Simulation summary

LaMnInTe3 (Cmcm) | r2SCAN+rVV10 | largest spin moment within a sphere: 4.27 μB
MgFeTeO6 (P312) | r2SCAN+U | largest spin moment within a sphere: 3.36 μB
RbTlNiBr4 (P21/m) | r2SCAN+U+rVV10 | largest spin moment within a sphere: 1.64 μB
CsK2HgF6 (P2_1/c) | r2SCAN | largest spin moment within a sphere: 0.34 μB | best other order less best altermagnet: -1.3 meV per magnetic atom